First-principles data

| formula | symmetry | system | method | remark | result |
|---|---|---|---|---|---|
| TiSi | Cmmm | (010) surface, 8.2 Å film | LDA | doubtful: it includes the strain energy of another functional's geometry | surface energy 1.52 J/m² |
| GeSi3 | R3 | neutral Ge interstitial, 24-atom cell | PBEsol | - | largest host-atom relaxation distance 1.480 angstrom |
| monoclinic PbSnS2 | C2/m | - | PBE | - | volume 26.4 Å3/atom |
| trigonal FeCo2 | P-3m1 | (0001) facet, t_film = 6.1 Å | PBEsol | - | average distance from each atom to its closest neighbor 2.440 angstrom; film thickness (nucleus to nucleus) 3.964 angstrom; minimum interatomic distance 2.440 angstrom |
| PI3 | R-3 | neutral F interstitial, 32-atom cell | PBE+D3(BJ) | - | net μ_spin per cell 1.001 μ_B; highest spin moment of any atom 0.149 μ_B |
| beta-manganese dioxide | P4_2/mnm | (100) facet, t_film = 8.9 Å | PBE | not the ground state; doubtful | spin polarization near EF 99.81 % |
| monoclinic ordered W0.5Mo0.5Si2 | C2/m | (100) facet, t_film = 15.6 Å | r²SCAN | - | surface energy 2.57 J/m² |
| Si5C3 | P-43m | neutral Si interstitial, 32-atom cell | PBEsol | - | computed electronic gap between occupied and empty levels 0.000 eV |